## dissociation of adsorbed N₂O to adsorbed N₂ and O on Ir(111) with 3.1 preadsorbed acetylacetonate ligands per nm², 1.61 nm² cell, acac: acetylacetonate
r²SCAN+rVV10//rev-vdW-DF2 results
remark: the same calculation in rev-vdW-DF2 missed its lab check on clean surfaces' barriers; the layer rearranges into a lower form than its reference; the layer has a lower arrangement that the search missed; the search may have missed a lower arrangement of the layer
reverse activation barrier from the separately adsorbed products: 1.79 eV

## the reaction C2H4* → 2 CH2* on Si-terminated NiSi2(111) precovered with 15.6 Si per nm², 1.15 nm² cell
optB88-vdW//rev-vdW-DF2 results
remark: the same calculation in rev-vdW-DF2 missed its lab check on clean surfaces' barriers; the surface itself rearranges; an adsorbed state may be short-lived; the products may have a lower form, or attract
reverse activation barrier from the separately adsorbed products: 1.56 eV

## the reaction N2O* → NO* + N* on Mo(110) precovered with 1.7 C6H6 per nm², 1.75 nm² cell
rev-vdW-DF2 results
remark: this method missed its lab check on clean surfaces' barriers; the barrier may be too high, as the path starts above the reactants' lowest state; the layer rearranges into a higher form than its reference, and a lower one may exist; a lower path, on which other bonds change too, may exist
reverse activation barrier from the separately adsorbed products: 2.94 eV
ETS relative to the gas-phase reactant: -2.23 eV

## Ni(CH₂CHCH₂)(ad) → Ni(CH₂CHCH)(ad) + H(ad) on Al/Ni-terminated NiAl(110) precovered with Al(CH₃) at 6.4 × 10¹⁴ cm⁻², surface cell area 0.94 nm²
RPBE//rev-vdW-DF2 results
remark: the layer rearranges into a higher form than its reference, and a lower one may exist; an adsorbed state may be short-lived
reverse activation barrier from the separately adsorbed products: 0.21 eV